With r2SCAN+rVV10, we obtain for Bi2SiO5 (space group Cmc21) a density of 7.97 g/cm³, an energy above competing phases of 2 meV/atom and a cohesive energy of 5.07 eV/atom.
Calculations on MgHgAuAlO4 (space group P2/m) with r2SCAN+rVV10 yield a density of 9.02 g/cm³, an energy above competing phases of -4 meV/atom and a cohesive energy of 4.64 eV/atom.
Calculations on LaDyTi2O5S2 (space group C2/m) with r2SCAN yield a density of 5.26 g/cm³ and an energy above competing phases of 2 meV/atom.
With r2SCAN, we obtain for InMo3Se4 (space group P-1) a density of 6.88 g/cm³, a cohesive energy of 4.24 eV/atom and a states at Fermi level of 0.082 per eV per atom.
With r2SCAN, we obtain for ScGaO3 (space group C2/m) a density of 4.59 g/cm³, an energy above competing phases of 0 meV/atom and a cohesive energy of 6.05 eV/atom.
Calculations on PbBrCl (space group Pnma) with r2SCAN yield a density of 6.36 g/cm³, an energy above competing phases of -7 meV/atom and a cohesive energy of 3.06 eV/atom.
Calculations on Be2GeO4 (space group I-42m) with r2SCAN yield a density of 4.05 g/cm³, an energy above competing phases of 113 meV/atom and a cohesive energy of 5.64 eV/atom. In the lab, Be2GeO4 (R-3) shows a density of 3.868 g/cm³.
With PBEsol, we obtain for Sc3Nb4C3N4 (space group R-3m) a density of 6.48 g/cm³, an energy above competing phases of 27 meV/atom and a states at Fermi level of 0.24 per eV per atom.
Calculations on Li3AgPb2Te4 (space group P3m1) with r2SCAN+rVV10 yield a density of 6.29 g/cm³, an energy above competing phases of 26 meV/atom and a cohesive energy of 3.14 eV/atom.
Calculations on (NO)(BF4) (space group Pnma) with r2SCAN+rVV10 yield a density of 2.47 g/cm³, an energy above competing phases of -76 meV/atom and a cohesive energy of 4.57 eV/atom. When it is measured, the density is 2.185 g/cm³ (rhombic, 298 K).
With r2SCAN+rVV10, we obtain for MgPdO3 (space group P21/c) a density of 5.94 g/cm³, an energy above competing phases of 42 meV/atom and a cohesive energy of 4.47 eV/atom.
Calculations on ZnV4O11 (space group C2/m) with r2SCAN yield a density of 3.54 g/cm³ and a cohesive energy of 5.59 eV/atom.
Calculations on LaCrS3 (space group Pnma) with r2SCAN yield a density of 4.64 g/cm³, an energy above competing phases of 29 meV/atom and a cohesive energy of 5.02 eV/atom. Experiment gives LaCrS3 (triclinic) a density of 4.24 g/cm³ (single crystal, X-ray density).
Calculations on PdPtBe2 (space group P4/mmm) with r2SCAN yield a density of 11.80 g/cm³, an energy above competing phases of 8 meV/atom, a cohesive energy of 5.03 eV/atom and a states at Fermi level of 0.24 per eV per atom.
Calculations on HfTa3Nb4 (space group Im-3m) with r2SCAN yield a density of 12.33 g/cm³, an energy above competing phases of 55 meV/atom, a cohesive energy of 6.92 eV/atom and a states at Fermi level of 1.45 per eV per atom.
Calculations on TlAl3As4 (space group I-42m) with r2SCAN+rVV10 yield a density of 5.01 g/cm³, an energy above competing phases of 37 meV/atom and a cohesive energy of 3.65 eV/atom.